Simulation summary

| compound | case | theory | remark | result |
|---|---|---|---|---|
| bare a-InGaZnO$_{4}$ | C atom (bonded to H and 2 C) of intact adsorbed hexafluoroacetylacetone (enol), 0.86 nm⁻² coverage | r2SCAN+rVV10 | one small patch, and a learned potential made the glass; at best metastable, as a reacted form is lower; a bond of the surface opens | C–H bond length 1.08 angstrom; length of the shortest carbon–carbon bond 1.34 angstrom; C-C bond length (max) 1.50 angstrom; height z (z = 0 at the top heavy atom of the adsorbate-free surface) 1.4 angstrom |
| 5-layer stack of BN in Ab Ba Ac Cb Bc stacking | sites labeled bottom to top, uppercase for anions and lowercase for cations | HSE06 on r2SCAN+rVV10 geometries | not checked against measurements | site-averaged electrostatic potential difference φ_2 − φ_1 (layers indexed bottom to top) 23.3 mV; site-averaged electrostatic potential difference φ_3 − φ_2 (layers indexed bottom to top) 116.2 mV; site-averaged electrostatic potential difference φ_4 − φ_3 (layers indexed bottom to top) 116.0 mV; site-averaged electrostatic potential difference φ_5 − φ_4 (layers indexed bottom to top) -18.6 mV |
| isolated slab with 5 metal-atom layers built from bulk ferroelectric Pca21 HfO$_{2}$ in the (111) orientation | polar axis along c, under -1.5% biaxial strain, clean surfaces | one-shot HSE06 on r2SCAN+rVV10 orbitals and geometries | not checked against measurements | energy of the equally strained parent crystal relative to the unstrained bulk monoclinic (P21/c) phase 95.1 meV per cation |
| (0001) face of beta-Si$_{3}$N$_{4}$ carrying 6.0 NH$_{2}$ sites and 6.0 NH sites per nm² | band of the symmetric N-H stretch of hydrogen-bonded NH2 bonded to Si (one mode per cell) at the reacting site before the step N-MoF5* + N2H4 → N-MoF4(NHNH2)* + HF (earlier: MoF6 binds at N-H and loses F as HF; one surface proton had also moved), lateral cell size 1.5 nm² | r2SCAN+rVV10 | not checked against measurements | integrated IR absorption intensity per cell, polarised along the surface normal 3.5 km/mol |
| α-cristobalite SiO$_{2}$(101) with 4.9 Q³ silanols/nm² | C atom (in C2H7HfO3; bonded to 3 H and O; one of 2 alike) of the adsorbed product of the step O-Hf(OMe)3* + H2O → O-Hf(OH)(OMe)2* + MeOH (earlier: Hf(OMe)4 monomer binds at O-H and loses OMe as MeOH), 0.61 nm⁻² coverage | HSE06 ΔSCF on r2SCAN+rVV10 geometries | not checked against measurements; the product may have lower forms | C 1s XPS chemical shift from C bound to 3 H and one O in gas-phase hafnium(IV) methoxide -0.07 eV |
| gaseous TaO(NH2) | name: amidooxotantalum | ωB97X-D3(BJ) | - | Ta–O interatomic distance 1.697 angstrom; Ta–N interatomic distance 1.941 angstrom; angle N-Ta-O 106 deg |
| the reaction SiHCl3* → SiCl3* + H* on Si-terminated hexagonal MoSi2(10-11) | - | harmonic transition-state theory on RPBE//rev-vdW-DF2 | DFT didn't follow the whole path | log10 of the reverse rate coefficient in s⁻¹ per surface site at 300 °C, for unit coverages of the reacting species 3.9; log10 of the reaction probability per gas-surface collision at 300 °C -11.5 |
| the reaction NBN* → BN* + N* on Ir(211) | - | RPBE//rev-vdW-DF2 | the barrier may be too low, as DFT didn't follow the whole path | barrier height from the adsorbed reactant to the transition state 0.52 eV |
| COH adsorbed on Si-terminated tetragonal WSi2(112) | - | rev-vdW-DF2 | this method missed its lab check | formation energy referenced to gas-phase CH$_{4}$, H$_{2}$O and H$_{2}$ 1.87 eV |
| SiH4 adsorbed on Ni/Si-terminated NiSi(111) precovered with 0.6 iPr-dad per nm² | 1.54 nm² cell, iPr-dad: 1,4-diisopropyl-1,4-diazabutadiene | r2SCAN+rVV10//rev-vdW-DF2 | the same calculation in rev-vdW-DF2 missed its lab check on clean surfaces | surface binding energy of the adsorbate, E$_{b}$ (negative if bound) -0.29 eV |
| pristine TiN(100) | reaction IiPr → C9H15N2* + H* (by C-H scission, on the surface's metal atoms; IiPr = 1,3-diisopropylimidazol-2-ylidene), lateral cell area: 1.16 nm² | r2SCAN+rVV10 | this method missed its lab check on barriers; crowded by its periodic images | activation barrier from the adsorbed state 1.71 eV |
| free pair of neutral ruthenium and cadmium atoms | head-on approach along the lowest potential curve found, at the stated c.m. energy | scalar-relativistic Hartree-Fock | not checked against measurements | distance of closest approach r$_{0}$ at E = 1000 eV 0.701 angstrom; distance of closest approach r$_{0}$ at E = 3000 eV 0.502 angstrom |
| reaction Ru(Cp)* + O* → Ru* + cyclo[CH(O)CHCHCHCH]* on Ru(10-15) | - | harmonic transition-state theory on RPBE//rev-vdW-DF2 | the saddle is only one stage's, and another may be higher; the barrier may be far too high, as the path may not begin at the reactant's lowest pose; DFT didn't follow the whole path | log10 of the forward rate constant in s⁻¹ at 200 °C, per site at unit coverages -12.9; log10 of the forward rate constant in s⁻¹ at 300 °C, per site at unit coverages -8.4; log10 of the forward rate constant in s⁻¹ at 400 °C, per site at unit coverages -5.2; log10 of the reverse rate coefficient in s⁻¹ per surface site at 300 °C, for unit coverages of the reacting species 8.0 |
| atomic hydrogen adsorbed on the silicon-terminated (10-12) surface of TaSi$_{2}$ | H at 1.0 at./nm², strongest binding site | RPBE on rescaled rev-vdW-DF2 geometries | the same calculation in rev-vdW-DF2 missed its lab check on pure metals | chemisorption energy of hydrogen (reference: 0.5 H$_{2}$ gas, exothermic negative) -0.21 eV |
| gas-phase dissociative ionization e⁻ + SH(OEt) → S(OEt) + H⁺ + 2 e⁻ | - | CCSD(T)//ωB97X-D3(BJ) | not checked against measurements | thermochemical threshold at 0 K 16.87 eV |
| gas-phase reaction Zr(allyl)Cl3 → ZrCl3 + allyl | - | a collision-limit estimate on ωB97M(2)//PBE0-D3(BJ) | not checked against measurements | log10 of the upper limit to the high-pressure-limit rate constant (s⁻¹) at 200 °C -10.9; log10 of the upper limit to the high-pressure-limit rate constant (s⁻¹) at 300 °C -5.8; log10 of the upper limit to the high-pressure-limit rate constant (s⁻¹) at 400 °C -2.2 |